Calculated properties

crystal; space group; method; remark; energy of mixing from BaIrO3 and SrIrO3 in the P63mc structure [meV/atom]
BaSrIr2O6; P3m1, No. 156; PBEsol; doubtful: the cell and its end members may not have kept one structure; 6.058